Simulation summary

H₂O on Si-CH₃-terminated α-cristobalite SiO₂(101) (4.9 Si-CH₃ per nm²), intact molecule, surface coverage 0.61 nm^-2 by RPA@PBEsol//r²SCAN+rVV10 (remark: not checked against measurements) => adsorbate binding energy Eb (more negative = stronger binding) -0.24 eV
W(NtBu)2(NMe2)2 adsorbed on Si(100)-(2×1), with one OH and one H on each dimer, and every OH on the same side of the row, intact molecule, surface coverage 0.42 nm^-2 by RPBE-D3//r²SCAN+rVV10 (remark: not checked against measurements) => adsorbate binding energy Eb (more negative = stronger binding) -0.89 eV